When AuNb6Pd (space group Cmmm) is calculated with r2SCAN, the mean Bader basin volume (Nb) is 16.3 Å³, the mean Bader basin volume (Pd) is 19.6 Å³ and the mean Bader basin volume (Au) is 22.1 Å³. We ran r2SCAN on Ba4GaZn3 (space group Pmm2) and found that its width of hyperbolic range is 0.00 eV and its mean interband ε2 from 800 to 2500 nm is 25. We ran r2SCAN on Sr2CuAg3 (space group Fmmm) and found that its unscreened plasma energy of free electrons is 4.91 eV, its least unscreened plasma energy over polarisations is 4.18 eV, its lowest plasmon is 7.18 eV, its plasmonic quality −ε1/ε2 at 633 nm is 0.57, its sunlight absorbed by an opaque piece is 36 % and its daylight through a 10 nm film is 38 %. We ran r2SCAN on Co5PtAl6 (space group Cmmm) and found that its mean Bader basin volume (Co) is 17.5 Å³, its mean Bader basin volume (Pt) is 25.2 Å³ and its mean Bader basin volume (Al) is 5.2 Å³. When MgMo2O7 (space group P21) is calculated with r2SCAN+SOC, the valence spin splitting is 0.00 meV, the conduction spin splitting is 16 meV and the conduction spin splitting coefficient α is 0.06 eV Å. When As4Ni2Pd2V3 (space group Pm) is calculated with r2SCAN, the plasma frequency is 1.79 eV, the rms Fermi velocity is 1.94 ×10⁵ m/s, the resistivity times mean free path is 33.9 ×10⁻¹⁶ Ω m², the lowest plasma frequency is 1.21 eV, the highest plasma frequency is 2.18 eV and the resistivity times mean free path along best axis is 26.3 ×10⁻¹⁶ Ω m². When calcium stannate (space group I4/mcm) is calculated with r2SCAN, the nearest neighbours (Sn–O) is 2.03 Å and the nearest neighbours (Ca–O) is 2.46 Å. We ran r2SCAN on Bi2Pd6Sn (space group I4mm) and found that its mean Bader basin volume (Pd) is 17.5 Å³, its mean Bader basin volume (Sn) is 15.7 Å³ and its mean Bader basin volume (Bi) is 26.7 Å³. When Ag4Au5Zn (space group P4/mmm) is calculated with r2SCAN, the mean Bader basin volume (Ag) is 15.9 Å³, the mean Bader basin volume (Au) is 19.1 Å³ and the mean Bader basin volume (Zn) is 11.1 Å³. We ran r2SCAN+rVV10 on In2SbTe (space group P4/mmm) and found that its energy of formation is -0.25 eV/atom. We ran HSE06 on Co4Si (space group P-1) and found that its calculated band gap is 0.00 eV. We ran r2SCAN on CaAgAs (space group P-62m) and found that its reflectance (450 nm) is 47 %, its reflectance (550 nm) is 40 %, its reflectance (633 nm) is 36 % and its reflectance (650 nm) is 36 %. When Cu2S12V7 (space group P-1) is calculated with HSE06, the calculated band gap is 0.00 eV. When Co2CuLa2 (space group Immm) is calculated with r2SCAN, the volume is 20.0 Å³/atom. We ran HSE06 on GeTe4Tl2U (space group P2/m) and found that its calculated band gap is 0.96 eV. When CrIr12Rh3 (space group P4/mmm) is calculated with r2SCAN, the mean Bader basin volume (Cr) is 8.7 Å³, the mean Bader basin volume (Rh) is 12.7 Å³ and the mean Bader basin volume (Ir) is 14.8 Å³. We ran r2SCAN+rVV10 on Ba2NBr (space group R-3m) and found that its electron density of states mass is 1.3 m_e, its effective density of conduction states at 300 K is 3.9e+19 per cm³, its distance to the next conduction band is 2.28 eV, its hole mass is 1.9 m_e, its hole density of states mass is 4.9 m_e and its effective density of valence states at 300 K is 2.7e+20 per cm³. We ran r2SCAN on CoHfNiZr (space group F-43m) and found that its states at Fermi level with spin-orbit coupling is 0.75 per eV per atom and its cohesive energy with spin-orbit coupling is 5.54 eV/atom. We ran r2SCAN on Pt4Zn3Zr (space group Pmma) and found that its permittivity at 633 nm (ε1) is -2.8 and its permittivity at 633 nm (ε2) is 20. When AuICl6 (space group P-1) is calculated with r2SCAN+rVV10, the energy above hull is 44 meV/atom, the cohesive energy is 2.00 eV/atom, the density is 4.03 g/cm³ and the formation energy with spin-orbit coupling is -0.371 eV/atom. We ran r2SCAN on AmEuO6Sr2 (space group P2_1/c) and found that its nearest neighbours (Am–O) is 2.12 Å, its nearest neighbours (Eu–O) is 2.30 Å and its nearest neighbours (Sr–O) is 2.50 Å. We ran r2SCAN+U on CrFMoO4 (space group P4/nmm) and found that its electron mass (in the ab plane) is 3.8 m_e and its electron mass (along c) is 1.2 m_e. We ran r2SCAN+rVV10 on AuGaLa2Te5 (space group Cmc2_1) and found that its energy above hull is 74 meV/atom, its cohesive energy is 4.20 eV/atom, its density is 7.06 g/cm³ and its formation energy with spin-orbit coupling is -1.107 eV/atom. We ran r2SCAN+rVV10 on C10H13NO3 (space group P-1) and found that its field gradient Vzz (N) is -4.58 ×10²¹ V/m², its field gradient's asymmetry (N) is 0.39, its quadrupole coupling size (N) is 2.26 MHz and its highest NQR line (N) is 1.92 MHz. We ran r2SCAN+rVV10 on germanium dibromide (space group P2_1/c) and found that its electron mass (along c) is 0.45 m_e, its electron mass (along b) is 0.51 m_e and its electron mass (normal to the bc plane) is 1.2 m_e. When Ag2SiTe4Zn (space group I-42m) is calculated with r2SCAN+rVV10, the electron mass (in the ab plane) is 0.10 m_e and the electron mass (along c) is 0.16 m_e. When AcFeO6Te (space group P-31c) is calculated with r2SCAN+U, the net moment is 0.00 μB/atom. When Cl4CsU (space group C2/c) is calculated with r2SCAN+U, the volume is 35.3 Å³/atom. We ran r2SCAN+rVV10 on C12H15Cl3 (space group P-1) and found that its electron density of states mass is 3.4 m_e, its effective density of conduction states at 300 K is 1.6e+20 per cm³, its distance to the next conduction band is 0.13 eV, its hole mass is 2.4 m_e, its hole density of states mass is 3.4 m_e and its effective density of valence states at 300 K is 1.5e+20 per cm³. We ran r2SCAN+rVV10 on C8H19AlCl2N2 (space group P2_1) and found that its energy above hull is 115 meV/atom, its cohesive energy is 4.15 eV/atom and its density is 1.34 g/cm³. When Ir2O6Sc (space group P-31m) is calculated with r2SCAN, the shear modulus is 51.5 GPa, the Young's modulus is 141 GPa, the Poisson ratio is 0.37, the density is 8.56 g/cm³, the hydrostatic bulk modulus is 182 GPa and the universal anisotropy index is 1.9. When InPt2Zn (space group I4/mmm) is calculated with r2SCAN, the field gradient Vzz (Zn) is -2.67 ×10²¹ V/m², the field gradient's asymmetry (Zn) is 0.00, the quadrupole coupling size (Zn) is 7.89 MHz, the highest NQR line (Zn) is 2.37 MHz, the field gradient Vzz (In) is -6.37 ×10²¹ V/m² and the field gradient's asymmetry (In) is 0.00.